Computed values

Task: estimate the DFT (LDA) result for Na4MgTe2Cl2 (I4/mmm).
Answer: B_0 33 GPa

Task: estimate the DFT-PBE result for the (11-20) TaSiC2 surface (#186) (4.8 Å slab).
Answer: average nearest-neighbor distance 1.902 Å, height difference between the highest and lowest nuclei in the film 3.402 Å and minimum interatomic distance 1.828 Å

Task: estimate the DFT-PBEsol result for Cl substituting for N in delta′-NbN (P63/mmc) (1 in 18).
Answer: ΔE_sub 5.6 eV

Q: What does r2SCAN+D3(BJ)-ATM give for NbBr4 (#12)?
A: The formation energy per atom is -1.3 eV atom⁻¹.

Q: What does DFT-PBEsol give for Co9Ag2Cu (Pm)?
A: The length of lattice vector a is 6.008 Å, the b is 2.546 Å, the unit cell dimension c is 9.428 Å, the ρ_calc is 9.688 g/cc, the average nearest-neighbor distance is 2.421 Å and the angle between the a and c axes of the conventional cell is 105.8 degrees.

Q: What does vdW-DF2 give for a two-dimensional (2D) nanosheet of TiS2 (#164) (4L)?
A: The work function is 6.0 eV.

Task: estimate the DFT-PBEsol result for a (0001) film of CaMg2Sb2 (about 8 Å thick, with Zn for the outermost Mg).
Answer: ionization potential (IP) 5.1 eV

Task: estimate the DFT-PBEsol result for Ag2Al3 (P-3m1).
Answer: mean atomic volume 17 Å³/atom